First-principles data

- Ba₂ICl₃ in P4̄m2, no. 115: r²SCAN + spin-orbit coupling valence spin splitting 0.00 meV, conduction spin splitting 0.00 meV
- NaLiNH in Pnma, no. 62: r²SCAN + spin-orbit coupling valence spin splitting 0.00 meV, valence spin splitting coefficient α 0.00 eV Å, conduction spin splitting 0.00 meV, conduction spin splitting coefficient α 0.00 eV Å
- TlPbF₃ in R3c, no. 161: r²SCAN + spin-orbit coupling valence spin splitting 17 meV, valence spin splitting coefficient α 0.20 eV Å, conduction spin splitting 170 meV, conduction spin splitting coefficient α 0.93 eV Å
- BiCuSF₂ in Cmcm, no. 63: r²SCAN + spin-orbit coupling valence spin splitting 0.00 meV, valence spin splitting coefficient α 0.00 eV Å, conduction spin splitting 0.00 meV, conduction spin splitting coefficient α 0.00 eV Å
- Rb₃Y₃HfS₈ in R3̄m, no. 166: r²SCAN + spin-orbit coupling valence spin splitting 0.00 meV, valence spin splitting coefficient α 0.00 eV Å, conduction spin splitting 0.00 meV, conduction spin splitting coefficient α 0.00 eV Å
- LaSi3N5 in P212121: r²SCAN + spin-orbit coupling valence spin splitting 0.00 meV, conduction spin splitting 0.00 meV
- Cs₂Li₃I₅ in C2/m, no. 12: r²SCAN + spin-orbit coupling valence spin splitting 0.00 meV, valence spin splitting coefficient α 0.00 eV Å, conduction spin splitting 0.00 meV, conduction spin splitting coefficient α 0.00 eV Å
- C₁₆H₁₈O₂ in Fdd2, no. 43: r²SCAN + spin-orbit coupling valence spin splitting 0.00 meV, conduction spin splitting 0.00 meV
- CaCeGeO5 in C2/c: r²SCAN + spin-orbit coupling valence spin splitting 0.00 meV, valence spin splitting coefficient α 0.00 eV Å, conduction spin splitting 0.00 meV, conduction spin splitting coefficient α 0.00 eV Å
- CaAtF in P4/nmm, no. 129: r²SCAN + spin-orbit coupling valence spin splitting 0.00 meV, valence spin splitting coefficient α 0.00 eV Å, conduction spin splitting 0.00 meV, conduction spin splitting coefficient α 0.00 eV Å
- RbSnSbTe₃ in P2₁/m, no. 11: r²SCAN + spin-orbit coupling valence spin splitting 0.00 meV, valence spin splitting coefficient α 0.00 eV Å, conduction spin splitting 0.00 meV, conduction spin splitting coefficient α 0.00 eV Å
- Na₂Sn₂S₃ in Cm, no. 8: r²SCAN + spin-orbit coupling valence spin splitting 0.00 meV, conduction spin splitting 4 meV
- monoclinic rubidium dihydrogen phosphate in P2₁/m, no. 11: r²SCAN + spin-orbit coupling valence spin splitting 0.00 meV, valence spin splitting coefficient α 0.00 eV Å, conduction spin splitting 0.00 meV, conduction spin splitting coefficient α 0.00 eV Å
- Sr₃GaHO₄ in I4/mcm, no. 140: r²SCAN + spin-orbit coupling valence spin splitting 0.00 meV, valence spin splitting coefficient α 0.00 eV Å, conduction spin splitting 0.00 meV, conduction spin splitting coefficient α 0.00 eV Å
- In₅Se₅Br in Pmn2₁, no. 31: r²SCAN + spin-orbit coupling valence spin splitting 56 meV, conduction spin splitting 23 meV
- Na₂MgTeS₄ in Imma, no. 74: r²SCAN + spin-orbit coupling valence spin splitting 0.00 meV, valence spin splitting coefficient α 0.00 eV Å, conduction spin splitting 0.00 meV, conduction spin splitting coefficient α 0.00 eV Å